DFT results

Within DFT-PBE, K2As2SnS6 in No. 147 is found to have a ΔHf of -0.60 eV per atom.